Simulation summary

Formula; Case; Functional; Remark; Diffusion barrier of the Li_RhV_Rh pair along [-101] [eV]; Diffusion barrier of the Li_RhV_Rh pair along [1-21] [eV]; Em^[-101] (Li interstitial/interstitialcy) [eV]; Em^[1-21] (Li interstitial/interstitialcy) [eV]
interfacial diffusion of Li at the Rh(111)/α-Al2O3(0001) coincidence interface with Al termination; near-coincidence 3:1 cell, rotated through 30°, Al2O3 layer under -2.2% and -2.2% in-plane strain; PBEsol; "the same calculation in r2SCAN missed its lab check; an idealized interface; the cell's two interfaces act on each other across the thin layer"; 1.71; 1.71; 1.15; 1.15